Within HISS, the N-vacancy pair (N_O–V_O) in baddeleyite-type HfO2 (O sites: CN = 4 to Hf, d_avg = 2.20 Å, and CN = 3 to Hf, d_avg = 2.08 Å, M = 0 μB (q = +1), 1 μB (q = 0)) (remark: the host also self-traps holes; such values missed their lab check) is found to have an E_em for hole capture at q = 0 (vertical, if radiative) of 3.40 eV and a vertical optical transition energy for hole ionization at q = +1 of 5.91 eV. Within DFT-HSE06, interstitial N in wurtzite AlN (P63mc) (net spin 1 μB at charge +2 and 2 μB at charge +1) (remark: such energies were too low in their lab check) is found to have a vertical PL energy, conduction band electron captured by the defect at q = +2 of 3.49 eV and a vertical optical transition energy for hole ionization at q = +2 of 2.10 eV. Within HISS, Pd on Ga's site in beta-Ga2O3 (C2/m) (on the Ga site with 6 O neighbours at a mean 2.00 Å, net spin 1 μB at charge 0 and 2 μB at charge -1) (remark: the host also self-traps holes; such values missed their lab check) is found to have an E_em for hole capture at q = -1 (vertical, if radiative) of 2.14 eV and a vertical optical transition energy for hole ionization at q = 0 of 4.98 eV. Within DD-r²SCAN, interstitial W in α-Al2O3 (R-3c) (net spin 2 μB at charge +2 and 1 μB at charge +1) (remark: such values missed their lab check) is found to have a vertical PL energy, conduction band electron captured by the defect at q = +2 of 2.32 eV, a vertical optical transition energy for electron ionization at q = +1 of 4.63 eV, an E_em for hole capture at q = +1 (vertical, if radiative) of 5.52 eV and a vertical optical transition energy for hole ionization at q = +2 of 7.83 eV. N substituting for O (N_O) in monoclinic ZrO2 (P21/c, monoclinic) (3-fold Zr-coordinated O site, mean distance 2.09 Å, total magnetic moment 1 μB for q = +4 and 0 μB for q = +3, metastable configuration for q = +3) was studied in DFT-HSE06 (remark: it has rearranged away from the named sites; one charge is never the lowest (negative U); the host also self-traps holes; such energies were too low in their lab check), where its E_em for hole capture at q = +3 (vertical, if radiative) equals 0.10 eV and its vertical optical transition energy for hole ionization at q = +4 equals 3.62 eV.